Calculated properties

With r²SCAN, we obtain for Zn3Hg3Se2S4 [P-4m2, #115] a net magnetic moment μ of 0.0 μ_B/atom.